When a pair of neutral B and Rb atoms in vacuum (lowest electronic state found, classical scattering by the repulsive part of the potential, by centre-of-mass energy) is calculated with scalar-relativistic PBE0 (remark: not checked against measurements), the momentum-transfer cross section at 100 eV is 2.55 Å², the momentum-transfer cross section at 300 eV is 1.35 Å², the momentum-transfer cross section at 1000 eV is 0.582 Å² and the momentum-transfer cross section at 3000 eV is 0.236 Å².

We ran scalar-relativistic MP2 on a pair of neutral V and Pt atoms in vacuum (lowest electronic state found, classical scattering by the repulsive part of the potential, by centre-of-mass energy) (remark: not checked against measurements; less sure, as one determinant describes the pair poorly; far from CCSD(T), as second order isn't enough) and found that its momentum-transfer cross section at 100 eV is 4.06 Å², its momentum-transfer cross section at 300 eV is 2.69 Å², its momentum-transfer cross section at 1000 eV is 1.55 Å² and its momentum-transfer cross section at 3000 eV is 0.847 Å².

We ran scalar-relativistic CCSD(T) on a pair of neutral Zr and Re atoms in vacuum (lowest electronic state found, classical scattering by the repulsive part of the potential, by centre-of-mass energy) (remark: not checked against measurements) and found that its momentum-transfer cross section at 100 eV is 4.73 Å², its momentum-transfer cross section at 300 eV is 3.22 Å² and its momentum-transfer cross section at 1000 eV is 1.90 Å².

When an isolated pair of neutral Zn and Ga atoms (lowest electronic state found, classical scattering by the repulsive part of the potential, by centre-of-mass energy) is calculated with scalar-relativistic LDA (remark: not checked against measurements), the momentum-transfer cross section at 100 eV is 3.61 Å², the momentum-transfer cross section at 300 eV is 2.30 Å², the momentum-transfer cross section at 1000 eV is 1.24 Å² and the momentum-transfer cross section at 3000 eV is 0.629 Å².

We ran scalar-relativistic r2SCAN on a pair of neutral O and Cr atoms in vacuum (lowest electronic state found, classical scattering by the repulsive part of the potential, by centre-of-mass energy) (remark: not checked against measurements) and found that its momentum-transfer cross section at 100 eV is 1.96 Å², its momentum-transfer cross section at 300 eV is 1.17 Å², its momentum-transfer cross section at 1000 eV is 0.579 Å² and its momentum-transfer cross section at 3000 eV is 0.242 Å².

When a pair of neutral C and I atoms in vacuum (lowest electronic state found, classical scattering by the repulsive part of the potential, by centre-of-mass energy) is calculated with scalar-relativistic Hartree-Fock (remark: not checked against measurements), the momentum-transfer cross section at 100 eV is 3.15 Å², the momentum-transfer cross section at 300 eV is 1.74 Å², the momentum-transfer cross section at 1000 eV is 0.808 Å² and the momentum-transfer cross section at 3000 eV is 0.346 Å².

When a pair of neutral Ge and Br atoms in vacuum (lowest electronic state found, classical scattering by the repulsive part of the potential, by centre-of-mass energy) is calculated with scalar-relativistic LDA (remark: not checked against measurements), the momentum-transfer cross section at 100 eV is 4.03 Å², the momentum-transfer cross section at 300 eV is 2.48 Å², the momentum-transfer cross section at 1000 eV is 1.38 Å² and the momentum-transfer cross section at 3000 eV is 0.720 Å².

When a pair of neutral Mn and Ru atoms in vacuum (lowest electronic state found, classical scattering by the repulsive part of the potential, by centre-of-mass energy) is calculated with scalar-relativistic r2SCAN (remark: not checked against measurements), the momentum-transfer cross section at 100 eV is 3.58 Å², the momentum-transfer cross section at 300 eV is 2.35 Å², the momentum-transfer cross section at 1000 eV is 1.36 Å² and the momentum-transfer cross section at 3000 eV is 0.719 Å².

We ran scalar-relativistic MP2 on a pair of neutral Al and Ar atoms in vacuum (lowest electronic state found, classical scattering by the repulsive part of the potential, by centre-of-mass energy) (remark: not checked against measurements; less sure, as one determinant describes the pair poorly) and found that its momentum-transfer cross section at 3000 eV is 0.305 Å².

When a pair of neutral Rb and Sn atoms in vacuum (lowest electronic state found, classical scattering by the repulsive part of the potential, by centre-of-mass energy) is calculated with scalar-relativistic Hartree-Fock (remark: not checked against measurements), the momentum-transfer cross section at 100 eV is 5.47 Å², the momentum-transfer cross section at 300 eV is 3.30 Å², the momentum-transfer cross section at 1000 eV is 1.82 Å² and the momentum-transfer cross section at 3000 eV is 0.952 Å².

We ran scalar-relativistic r2SCAN on a pair of neutral Ar and Sc atoms in vacuum (lowest electronic state found, classical scattering by the repulsive part of the potential, by centre-of-mass energy) (remark: not checked against measurements) and found that its momentum-transfer cross section at 100 eV is 3.58 Å², its momentum-transfer cross section at 300 eV is 2.00 Å², its momentum-transfer cross section at 1000 eV is 0.938 Å² and its momentum-transfer cross section at 3000 eV is 0.413 Å².

When an isolated pair of neutral He and Br atoms (lowest electronic state found, classical scattering by the repulsive part of the potential, by centre-of-mass energy) is calculated with scalar-relativistic MP2 (remark: not checked against measurements), the momentum-transfer cross section at 100 eV is 1.45 Å², the momentum-transfer cross section at 300 eV is 0.711 Å², the momentum-transfer cross section at 1000 eV is 0.263 Å² and the momentum-transfer cross section at 3000 eV is 0.0938 Å².